4H-SiC (P63mc), Ir on Si's site, 4H polytype, charge 0, spin 1/2, on the hexagonal site of Si, about Cs symmetry, nucleus: C with 3 Si at 1.86 to 1.90 Å and 1 Ir at 1.99 Å, 1.99 Å from the atom with the most spin, mean of 2 alike | HSE06 hybrid DFT | isotropic HFCC for ¹³C -2.86 MHz | b(¹³C) (where A∥ = a + 2b) 5.10 MHz | net spin within the atom's Voronoi cell 0.055 electrons | p-projected spin magnetization within the atom's PAW sphere 0.017 electrons
cubic diamond (C), Mo substitutional (Mo_{C}), charge 0, spin 1, about Td symmetry, nucleus: C with 4 C at 1.52 to 1.55 Å, 3.93 Å from the atom with the most spin, mean of 12 alike | r2SCAN on HSE06 geometries (remark: in a test radical the isotropic part was over 25% off the all-electron value) | isotropic HFCC for ¹³C 1.50 MHz | b(¹³C) (where A∥ = a + 2b) 0.46 MHz